Computed values

Q: What does DFT-r2SCAN give for CsAm(SO4)2 (P-3)?
A: The electron mass (in the ab plane) is 46 m_e.

Task: estimate the DFT-r2SCAN result for PaCrMgO6 (C2).
Answer: electron mass (at 5° from a) 1.3 m_e, electron mass (at 5° from the normal to the ab plane) 6.3 m_e and electron mass (along b) 9.2 m_e

Q: What does DFT-r2SCAN give for PbFCl-type HoSF?
A: The electron mass (in the ab plane) is 0.30 m_e and the electron mass (along c) is 0.92 m_e.

Task: estimate the r²SCAN+rVV10 result for RbAsPo2 (R-3m).
Answer: electron mass (in the ab plane) 0.040 m_e and electron mass (along c) 0.48 m_e